Q: What does DFT-r2SCAN give for Y2MgCo5Ni4 (space group Cm, no. 8)?
A: The shear elastic modulus is 42 GPa and the Young's modulus of elasticity is 114 GPa.

Q: What does DFT-r2SCAN give for zinc silicate-III (space group Pnma, no. 62)?
A: The shear elastic modulus is 38 GPa and the Young's modulus of elasticity is 99 GPa.

Q: What does DFT-r2SCAN give for Zr3N (space group P6322, no. 182)?
A: The shear elastic modulus is 65.4 GPa and the Young's modulus of elasticity is 170 GPa.

Q: What does r2SCAN+U+rVV10 give for ZnFeOCl3 (space group Pmmn)?
A: The shear elastic modulus is 19 GPa and the Young's modulus of elasticity is 48 GPa.

Q: What does r2SCAN+rVV10 give for HfHO (space group P-4m2, no. 115)?
A: The shear elastic modulus is 79 GPa and the Young's modulus of elasticity is 208 GPa.

Q: What does r2SCAN+rVV10 give for Sr2MgHgSn2 (space group P3m1)?
A: The shear elastic modulus is 29 GPa and the Young's modulus of elasticity is 70 GPa.

Q: What does DFT-r2SCAN give for beryllium diboride (BeB2) (space group F-43m, no. 216)?
A: The shear elastic modulus is 230 GPa and the Young's modulus of elasticity is 513 GPa.
In the lab, BeB2 (P6/mmm) shows a shear modulus of 154 GPa (ceramic, contains a small amount of Be2B, sample density 2.25 g/cm3).

Task: estimate the DFT-r2SCAN result for PaSc2C2 (space group P-3m1, no. 164).
Answer: shear elastic modulus 51 GPa and Young's modulus of elasticity 129 GPa

Task: estimate the DFT-r2SCAN result for Hf3CdB4 (space group R-3m).
Answer: shear elastic modulus 95.5 GPa and Young's modulus of elasticity 242 GPa

Q: What does DFT-r2SCAN give for TiMnCo4Ge2 (space group P4/mmm, no. 123)?
A: The shear elastic modulus is 104 GPa and the Young's modulus of elasticity is 267 GPa.

Task: estimate the DFT-r2SCAN result for Fe3Co2Al3 (space group R3m).
Answer: shear elastic modulus 84 GPa and Young's modulus of elasticity 216 GPa

Task: estimate the DFT-r2SCAN result for Mn6ZnGeN2 (space group Pmmn, no. 59).
Answer: shear elastic modulus 65 GPa and Young's modulus of elasticity 158 GPa

Task: estimate the r2SCAN+U result for ferric titanate (Fe2TiO5) (space group C2/m, no. 12).
Answer: shear elastic modulus 50 GPa and Young's modulus of elasticity 133 GPa

Task: estimate the DFT-r2SCAN result for copper cobalt germanium sulfide (Cu2CoGeS4) (space group I-42m, no. 121).
Answer: shear elastic modulus 38 GPa and Young's modulus of elasticity 98 GPa

Task: estimate the DFT-r2SCAN result for BaMn2N2 (space group I4/mmm, no. 139).
Answer: shear elastic modulus 43 GPa and Young's modulus of elasticity 112 GPa

Q: What does DFT-r2SCAN give for molybdenum monocarbide (MoC) (space group P42mc, no. 105)?
A: The shear elastic modulus is 255.3 GPa and the Young's modulus of elasticity is 622 GPa.

Q: What does DFT-r2SCAN give for ordered Rb0.5Li0.5Cl (space group Cmcm, no. 63)?
A: The shear elastic modulus is 10 GPa and the Young's modulus of elasticity is 26 GPa.

Task: estimate the DFT-r2SCAN result for Li3CoH6 (space group C2/m, no. 12).
Answer: shear elastic modulus 32 GPa and Young's modulus of elasticity 80 GPa

Task: estimate the DFT-PBEsol result for SrSn2Sb2As4 (space group P-3m1, no. 164).
Answer: shear elastic modulus 34 GPa and Young's modulus of elasticity 84 GPa

Task: estimate the DFT-r2SCAN result for MgMn3Ni4 (space group P4/mmm, no. 123).
Answer: shear elastic modulus 84 GPa and Young's modulus of elasticity 208 GPa

Q: What does r2SCAN+U give for Mn3SiO8 (space group Immm, no. 71)?
A: The shear elastic modulus is 146 GPa and the Young's modulus of elasticity is 369 GPa.

Task: estimate the DFT-r2SCAN result for skutterudite rhodium triarsenide.
Answer: shear elastic modulus 84 GPa and Young's modulus of elasticity 207 GPa

Q: What does DFT-r2SCAN give for Ti15Mn8Co8Ga (space group F-43m, no. 216)?
A: The shear elastic modulus is 105 GPa and the Young's modulus of elasticity is 269 GPa.

Q: What does DFT-r2SCAN give for Nb6Mn6BeSi3As2 (space group P321)?
A: The shear elastic modulus is 101 GPa and the Young's modulus of elasticity is 250 GPa.

Q: What does r2SCAN+U give for KCeCl3 (space group Pnma, no. 62)?
A: The shear elastic modulus is 12 GPa and the Young's modulus of elasticity is 29 GPa.

Q: What does DFT-r2SCAN give for La2MnN3 (space group Immm, no. 71)?
A: The shear elastic modulus is 83 GPa and the Young's modulus of elasticity is 209 GPa.

Task: estimate the r2SCAN+rVV10 result for CaBr2F8 (space group P4/mcc).
Answer: shear elastic modulus 17 GPa and Young's modulus of elasticity 40 GPa

Q: What does r2SCAN+U+rVV10 give for NaNi3O6 (space group Cmcm, no. 63)?
A: The shear elastic modulus is 44 GPa and the Young's modulus of elasticity is 111 GPa.

Task: estimate the DFT-r2SCAN result for aluminum orthoborate (AlBO3) (space group Pbcn, no. 60).
Answer: shear elastic modulus 146 GPa and Young's modulus of elasticity 362 GPa

Task: estimate the DFT-r2SCAN result for Au3GaO4 (space group P-1, no. 2).
Answer: shear elastic modulus 41 GPa and Young's modulus of elasticity 112 GPa

Task: estimate the r2SCAN+U result for Ca2VO4 (space group Cmce, no. 64).
Answer: shear elastic modulus 84 GPa and Young's modulus of elasticity 214 GPa

Q: What does DFT-r2SCAN give for Zr3TaN4 (space group Pm-3m, no. 221)?
A: The shear elastic modulus is 155 GPa and the Young's modulus of elasticity is 394 GPa.